Computed values

DFT-LDA predicts that As substituting for N in Zr6NO (R-3) (1 in 4) has an average DOS within approximately ±0.4 eV of the Fermi level of 0.713 states/eV per atom.
SCAN+rVV10 predicts that LuSbI6 (#5) has a harmonic mean of the directional hole effective masses of 1.162 m₀.